DFT results

formula	symmetry	case	functional	remark	surface energy [J/m²]
TaAu2	P6/mmm	(11-21) surface	r2SCAN+rVV10	-	2.19
KZnAs(112̄4)	#194	-	r2SCAN meta-GGA	-	0.47
Mg2CdZnSe4	I-42m	(102) surface	r2SCAN+rVV10	-	0.57
ZnAl₂Te₄(201)	#112	-	r2SCAN meta-GGA	perhaps lowered by a distortion	0.43
NaCd2InS4	I-42m	(102) surface	r2SCAN meta-GGA	-	0.48
WMo₂Re(221)	#225	-	r2SCAN meta-GGA	-	3.33
LuCuZn2Te4	R3m	(11-20) surface	r2SCAN+rVV10	-	0.50
V₃MoN₄(001)	#115	-	r2SCAN meta-GGA	-	1.30
GaAl₄As₅(112̄0)	#160	-	r2SCAN meta-GGA	-	0.83
Cs₃AlSb₂(001)	#14	-	r2SCAN+rVV10	-	0.27
Bi₄GeSe₇(101̄3)	#164	-	r2SCAN+rVV10	-	0.45
Cd3SiAs6	Pnn2	(101) surface	r2SCAN+rVV10	may be polar	0.61
Ni₃Rh₈(112)	#12	-	r2SCAN meta-GGA	-	2.28
TaSi₂P₄(0001)	#160	-	r2SCAN+D4	-	0.14
OF2	Aea2	(110) surface	r2SCAN meta-GGA	-	0.03
RbAu₂Ga(102)	#53	-	r2SCAN meta-GGA	-	0.39
Mg2Zr5O12	P-1	(02-1) surface	r2SCAN meta-GGA	-	1.14
Zr₄O₅N₂(201)	#42	-	r2SCAN meta-GGA	may be polar	1.24
TiV₂Mo₆(202̄1)	#162	-	r2SCAN meta-GGA	-	3.14
Ca₄Sb₂S(100)	#122	-	r2SCAN+rVV10	-	0.65
LaBiFe2O6	R3	(10-14) surface	r2SCAN+U	may be polar	1.24
CaBi₄Ti₄O₁₅(113)	#36	-	r2SCAN meta-GGA	-	0.97
NaCu₂SiS₂F₃(112̄)	#3	-	r2SCAN meta-GGA	-	0.41
AuVO₃(101)	#74	-	r2SCAN meta-GGA	-	0.32
TiSi₃₉C₄₀(001)	#6	-	r2SCAN meta-GGA	may be polar	3.88
Li6Cd5SnSb4	P1	(201) surface	r2SCAN+rVV10	-	0.53
Ca7(CN2)3F8	C2/m	(11-1) surface	r2SCAN meta-GGA	-	0.63
ThTc₃C(210)	#221	-	r2SCAN+rVV10	-	2.39
ErScNb2Ru4	P4/mmm	(113) surface	r2SCAN meta-GGA	-	2.35
Na₆LaSb₃(132)	#71	-	r2SCAN meta-GGA	-	0.38
ε-TiO(112̄2)	-	-	DFT (PBEsol)	-	1.84
NiTi₂O₅(100)	#63	-	r2SCAN+U	-	0.91